First-principles data

According to DFT (PBEsol), GaKBr6 [P1, triclinic] (-2% uniaxial strain along [001]) has a volume of 36.6 Å³ per atom.
According to DFT (r2SCAN), SnCo7 [Fm-3m, cubic] has a volume of 12.1 Å³ per atom.